Simulation summary

Sc2FeCuCo4C2 (space group I4/mmm, No. 139), at p = 8 GPa
functional: DFT-PBEsol
electronic density of states near the Fermi level (within about 0.2 eV): 0.567 states/eV per atom

AuAg4 (space group I4/m, No. 87), at p = 5 GPa
functional: DFT (r2SCAN)
electronic density of states near the Fermi level (within about 0.2 eV): 0.246 states/eV per atom

MgCu2Ga (space group P4/mmm, No. 123), applied [100]–[001] shear of +1.2%
functional: r²SCAN+D3(BJ)
electronic density of states near the Fermi level (within about 0.2 eV): 0.235 states/eV per atom
mean Fermi speed: 11.31 10⁵ m/s
energy relative to the unstrained structure: 0.454 meV per atom
shear stress: 0.896 GPa

SrIn4AgPd2 (space group Immm, No. 71)
functional: hybrid DFT (HSE06)
electronic density of states near the Fermi level (within about 0.2 eV): 0.319 states/eV per atom
polycrystalline shear modulus in the Voigt-Reuss-Hill approximation: 28.17 GPa
E_Hill: 73.88 GPa
isotropic Poisson ratio (VRH): 0.311
aggregate compressional wave velocity V_P: 3.584 km s⁻¹
v_t (polycrystal): 1.877 km s⁻¹

Ag2NiO2 (space group R-3m, No. 166)
functional: rev-vdW-DF2
electronic density of states near the Fermi level (within about 0.2 eV): 0.532 states/eV per atom
spin polarisation of the electronic states near the Fermi level: 51.76 %
largest single-site spin moment (m_max): 0.421 Bohr magnetons

φ-AgIn2, biaxially strained by -4.5% in the (110) plane
functional: TM
electronic density of states near the Fermi level (within about 0.2 eV): 0.343 states/eV per atom
average in-plane stress (σ_xx + σ_yy)/2 (tensile > 0): -5.762 GPa

Y3Cu2 (space group Cmmm)
functional: DFT (r2SCAN)
electronic density of states near the Fermi level (within about 0.2 eV): 0.868 states/eV per atom
free-carrier plasma energy averaged over all directions: 2.981 eV
direction-averaged resistivity scaling figure of merit (ρ_0λ): 19.67 10⁻¹⁶ Ω m²

Na2MoBr6 (space group R-3), -3% uniaxial strain along [11-20]
functional: r²SCAN+rVV10
electronic density of states near the Fermi level (within about 0.2 eV): 0.356 states/eV per atom
spin polarisation of the electronic states near the Fermi level: 100 %
largest single-site spin moment (m_max): 1.674 Bohr magnetons
energy relative to the unstrained structure: 2.090 meV per atom
uniaxial stress (tension positive): -0.750 GPa

Sc2Sn (space group I4/mmm, No. 139)
functional: PBEsol+SOC
electronic density of states near the Fermi level (within about 0.2 eV): 1.696 states/eV per atom

CaLaIrCu (space group P3m1, No. 156)
functional: DFT (r2SCAN)
electronic density of states near the Fermi level (within about 0.2 eV): 0.535 states/eV per atom
mean Fermi speed: 4.533 10⁵ m/s
free-carrier plasma energy averaged over all directions: 3.896 eV
unscreened plasma energy in the basal plane: 2.534 eV
Drude plasma energy ħω_p along the c axis: 5.718 eV
direction-averaged resistivity scaling figure of merit (ρ_0λ): 18.50 10⁻¹⁶ Ω m²

La2RuGaSb (space group P4/mmm)
functional: vdW-DF-cx
electronic density of states near the Fermi level (within about 0.2 eV): 0.450 states/eV per atom

Mo6RuCu (space group Pm-3, No. 200)
functional: DFT-PBEsol
electronic density of states near the Fermi level (within about 0.2 eV): 1.103 states/eV per atom

Zr3IrNi2Zn3 (space group P-62m, No. 189)
functional: DFT (LDA)
electronic density of states near the Fermi level (within about 0.2 eV): 0.702 states/eV per atom

MnRuNiAl (space group F-43m), +1.5% uniaxial strain along [001]
functional: DFT (r2SCAN)
electronic density of states near the Fermi level (within about 0.2 eV): 0.398 states/eV per atom
mean Fermi speed: 1.989 10⁵ m/s
spin polarisation of the electronic states near the Fermi level: 75.30 %
largest single-site spin moment (m_max): 3.496 Bohr magnetons
energy relative to the unstrained structure: 1.687 meV per atom
uniaxial stress (tension positive): 2.758 GPa

CoNi5 (space group P-6m2)
functional: revTPSS
electronic density of states near the Fermi level (within about 0.2 eV): 1.500 states/eV per atom
spin polarisation of the electronic states near the Fermi level: -78.79 %
largest single-site spin moment (m_max): 1.756 Bohr magnetons

Mg4IrCu (space group I422, No. 97), at p = 10 GPa
functional: DFT-PBEsol
electronic density of states near the Fermi level (within about 0.2 eV): 0.209 states/eV per atom

Co3Al2Ge2 (space group Immm, No. 71), biaxially strained by -1% in the (100) plane
functional: DFT (r2SCAN)
electronic density of states near the Fermi level (within about 0.2 eV): 0.420 states/eV per atom
energy relative to the unstrained structure: 2.446 meV per atom
average in-plane stress (σ_xx + σ_yy)/2 (tensile > 0): -3.019 GPa

SrMgAl4 (space group P6/mmm, No. 191), uniaxially strained by +1% along [11-20]
functional: SCAN
electronic density of states near the Fermi level (within about 0.2 eV): 0.424 states/eV per atom

Mo3Ir (space group Pm-3n)
functional: HSEsol
electronic density of states near the Fermi level (within about 0.2 eV): 0.802 states/eV per atom

inverse perovskite Sc3InN, uniaxially strained by -3.6% along [110]
functional: DFT (r2SCAN)
electronic density of states near the Fermi level (within about 0.2 eV): 0.462 states/eV per atom
energy relative to the unstrained structure: 16.42 meV per atom
uniaxial stress (tension positive): -8.521 GPa

HfSiC2 (space group Pmn2_1, No. 31)
functional: DFT-PBEsol
electronic density of states near the Fermi level (within about 0.2 eV): 0.170 states/eV per atom

ZrGaSi (space group P-6m2, No. 187)
functional: HISS
electronic density of states near the Fermi level (within about 0.2 eV): 0.552 states/eV per atom
mean Fermi speed: 6.758 10⁵ m/s

BaPt2As (space group I-42d)
functional: HISS
remark: doubtful
electronic density of states near the Fermi level (within about 0.2 eV): 0.189 states/eV per atom

CSi5 (space group P3m1, No. 156)
functional: hybrid DFT (HSE06)
electronic density of states near the Fermi level (within about 0.2 eV): 0.013 states/eV per atom